First-principles data

Q: What does PET-OMat-S (machine-learned potential) give for In3Al4P6As (space group R3m)?
A: The lowest Γ-point phonon frequency excluding acoustic modes (imaginary reported as negative) is 35.68 cm-1.